Calculated properties

Within a dielectric-dependent hybrid+SOC, KTaO3/NaTaO3, coherently strained to (001)-oriented SrTiO3 (remark: this method failed a lab check: barrier for electrons) is found to have a CBM of the second layer relative to the first layer of 0.478 eV. Ga0.6875Al0.3125N/In0.0625Al0.6875Ga0.25N, coherently strained to (0001)-oriented Al0.75Ga0.25N was studied in HSE06+SOC, where its CBM of the second layer relative to the first layer equals 0.223 eV, its theoretical band gap of the first layer equals 3.940 eV and its theoretical band gap of the second layer equals 4.289 eV. Y0.5La0.5ScO3/Ag0.5K0.5SbO3, coherently strained to (001)-oriented Y0.5La0.5ScO3 was studied in a dielectric-dependent hybrid+SOC (remark: this method failed a lab check: barrier for electrons), where its CBM of the second layer relative to the first layer equals -4.635 eV. Within HSE06+SOC, Ga0.6875Al0.3125P/AlP, coherently strained to (110)-oriented GaP is found to have a CBM of the second layer relative to the first layer of -0.422 eV, a VBM of the first layer relative to the second layer of 0.405 eV, a theoretical band gap of the first layer of 2.211 eV and a theoretical band gap of the second layer of 2.193 eV. Within HSE06+SOC, Al0.4375Ga0.5625As0.125P0.875/GaP, coherently strained to (001)-oriented GaP is found to have a CBM of the second layer relative to the first layer of 0.265 eV, a VBM of the first layer relative to the second layer of -0.140 eV, a theoretical band gap of the first layer of 2.093 eV and a theoretical band gap of the second layer of 2.218 eV. Al0.75Ga0.25As/AlAs on Al0.75Ga0.25As(001) was studied in HSE06+SOC, where its CBM of the second layer relative to the first layer equals -0.139 eV, its VBM of the first layer relative to the second layer equals 0.151 eV, its theoretical band gap of the first layer equals 1.976 eV and its theoretical band gap of the second layer equals 1.988 eV. Within a dielectric-dependent hybrid+SOC, Ag0.5K0.5NbO3/Y0.5La0.5ScO3, coherently strained to (001)-oriented Ag0.5K0.5NbO3 (remark: this method failed a lab check: barrier for electrons) is found to have a CBM of the second layer relative to the first layer of 3.135 eV. GaAs/GaSb0.1875As0.8125, coherently strained to (001)-oriented Al0.875Ga0.125As was studied in HSE06+SOC, where its CBM of the second layer relative to the first layer equals -0.009 eV, its VBM of the first layer relative to the second layer equals -0.283 eV, its theoretical band gap of the first layer equals 1.274 eV and its theoretical band gap of the second layer equals 0.982 eV. SrTiO3/AgNbO3 on SrTiO3(001) was studied in a dielectric-dependent hybrid+SOC (remark: this method failed a lab check: barrier for electrons), where its CBM of the second layer relative to the first layer equals -0.667 eV. Within a dielectric-dependent hybrid+SOC, BiScO3/Sr0.5Pb0.5Zr0.25Ti0.75O3 on BiScO3(001) (remark: this method failed a lab check: barrier for electrons) is found to have a CBM of the second layer relative to the first layer of -0.766 eV. Hg0.1875Zn0.3125Cd0.5S/Hg0.3125Zn0.6875S0.6875Se0.3125, coherently strained to (001)-oriented GaAs was studied in HSE06+SOC, where its CBM of the second layer relative to the first layer equals 0.135 eV, its VBM of the first layer relative to the second layer equals -0.335 eV, its theoretical band gap of the first layer equals 1.978 eV and its theoretical band gap of the second layer equals 1.778 eV. In0.375Al0.375Ga0.25P/In0.25Ga0.75As0.1875P0.8125, coherently strained to (001)-oriented GaAs was studied in HSE06+SOC, where its CBM of the second layer relative to the first layer equals 0.031 eV, its VBM of the first layer relative to the second layer equals -0.313 eV, its theoretical band gap of the first layer equals 2.108 eV and its theoretical band gap of the second layer equals 1.826 eV.